Computed values

1. FeGe4P4 (P1): HSE06 theoretical band gap Eg 1.69 eV